r2SCAN run on VMo2NiP4 (P-3m1) finished: elastic constant (C11) = 276 GPa, elastic constant (C12) = 80.8 GPa, elastic constant (C13) = 134 GPa, elastic constant (C33) = 385 GPa, elastic constant (C44) = 173 GPa, elastic constant (C14) = 3.0 GPa